Compound	Symmetry	System	Method	Ionization potential [eV]
GaAlN₂ (112̄0)	No. 156	6.3 Å film	HSE06@PBE	6.73
TiWO5	Pmn21	(100) surface, 7.6 Å film	r2SCAN	7.34
beta-PtI2	P21/c	(001) surface, 10.0 Å film	HSE06@PBE	6.30
Li₃Al₂GaO₆ (101̄0)	No. 157	13.9 Å film	PBE	5.85